Simulation summary

Formula & Symmetry & Theory & Result \\
\hline
Cs$_2$ZnSnTe$_3$Se & Cm, #8 & DFT-PBEsol & harmonic average of the effective mass of holes over crystal directions 0.456 m₀; G$_{VRH}$ 9.42 GPa; VRH Young's modulus 24.12 GPa; maximum zone-centre vibrational frequency of the computational cell 217.1 cm⁻¹; E$_{mix}$ (ref. Cs$_2$ZnSnTe$_4$ and Cs$_2$ZnSnSe$_4$, both I$\bar{4}$2m) 6.757 meV per atom; isotropic Poisson ratio (VRH) 0.280 \\
Ba$_3$Sr$_3$S$_2$Te$_2$Se$_2$ & P2/m, #10 & GLLB-SC & harmonic average of the effective mass of holes over crystal directions 0.544 m₀ \\